DFT results

r2SCAN predicts that a Ga dangling bond (backed by three N) with added S near the interface of Si3N4 on the polar faces of GaN (0.6 Å into the GaN from interface 1, the Ga face, (0001), of GaN against Si3N4) (remark: one site in one model; the glass itself may hold the carrier; a lower structure may be missing; the passivant also bonds to other atoms; its rebonding leaves an atom further out short of a bond; the same calculation in HSE06 missed its lab check) has a transition level above valence band of GaN (+2/+1) of 0.36 eV.